Formula & Space group & Functional & Volume [Å³/atom] \\
\hline
Mg$_7$Pd & Im-3m & r2SCAN & 20.0 \\
Ga$_5$Pt$_3$Sn & P3m1 & r2SCAN & 18.3 \\
KLiS & P4/nmm & r2SCAN & 21.5 \\
RhTe$_4$Y$_3$ & Cc & r²SCAN+rVV10 & 26.4 \\
Mn$_3$O$_5$ & C2/c & r²SCAN+U & 10.2 \\
RaS·8H$_2$O & P4 & r²SCAN+rVV10 & 9.4 \\
AuF$_5$Mn & P4/mmm & r²SCAN+U & 17.7 \\
AsIrTe & P2$_1$3 & r²SCAN+rVV10 & 19.7 \\
Cl$_5$Cs$_3$Cu & C2/c & r²SCAN+rVV10 & 30.3 \\
H$_6$NaTa & P4/nbm & PBE & 8.1 \\
Au4SeS & P4mm & r²SCAN+D4 & 23.8 \\
3R-AgO$_2$Sc & - & r2SCAN & 13.8 \\